Simulation summary

[RPBE on rescaled r2SCAN geometries] molybdenum (space group Im-3m), substitutional Si-Cl pair (both on Mo sites), 108 sites, pair separation 4.79 Å, site-to-site distance 4.46 Å, zero shared host neighbours (remark: the same calculation in r2SCAN missed its lab check on indium's pairs in Cu and Ag; may not be converged with the k-mesh): binding energy (positive for attraction) = -0.016 eV
[PBEsol on rescaled r2SCAN geometries] aluminium (space group Fm-3m), complex formed by two interstitial hydrogen atoms, two H atoms 1.93 Å apart in a 108-site supercell, one surrounded by 4 Al atoms and one by 6, 3 host neighbors in common (remark: not checked against measurements): binding energy (positive for attraction) = -0.040 eV
[r2SCAN] elemental ruthenium (space group P63/mmc), interstitial nitrogen atom paired with a substitutional phosphorus atom on the ruthenium site, 96-site supercell, pair distance 2.48 Å, no shared host neighbors, N coordinated to 5 Ru (remark: not checked against measurements; the interaction reaches far, so further shells and periodic images may matter): binding energy (positive for attraction) = 0.309 eV
[RPBE on rescaled r2SCAN geometries] iridium (space group Fm-3m), off-center O_Ir paired with off-center S_Ir, 108-site supercell, r = 2.92 Å, lattice-site spacing 2.72 Å, no neighbours of the host in common, O with 3 Ir neighbours, S with 4 Ir neighbours (remark: the same calculation in r2SCAN missed its lab check on indium's pairs in Cu and Ag; may include binding to the vacancies beside the guests): binding energy (positive for attraction) = 0.764 eV
[r2SCAN] copper (space group Fm-3m), Co_Cu-H_i pair, 108-site supercell, pair separation 1.63 Å, 3 common host neighbors, H coordinated by 3 Cu (remark: not checked against measurements; the functionals find different magnetic states; a lower filling of the d orbitals may be missing): binding energy (positive for attraction) = -0.140 eV